At the RPBE//rev-vdW-DF2 level, the reaction Ru(C6H6)(chd)* + O* → Ru(cyclo[CH2CHCHCHCHCH])(C6H6)* + OH* on Ru(10-15) (chd: 1,3-cyclohexadiene) (remark: this method puts whole depositions too far uphill) shows a reaction energy (each species adsorbed separately) of -1.72 eV.

At the rev-vdW-DF2 level, the reaction MoO2(CH3)Br* → MoO2Br* + CH3* on Mo(321) (remark: this method missed its lab check; further bonds break past the saddle) shows an activation barrier from the adsorbed reactant of 0.39 eV.

According to DFT-r2SCAN, a missing Al atom in RuAl (space group Pm-3m) (remark: this method missed its lab check on diffusion in compounds; its lowest form is Ru vacancy plus Ru on Al's site; uses lower magnetic states in which it wasn't relaxed) has an effective formation energy (stoichiometric crystal at 300 °C) of 2.51 eV.

At the CCSD(T)//ωB97X-D3(BJ) level, electron-impact ion-pair formation from gas-phase SiH(NCO) yielding SiH⁺ and NCO⁻ (remark: not checked against measurements) shows a thermochemical threshold energy at 0 K of 9.03 eV.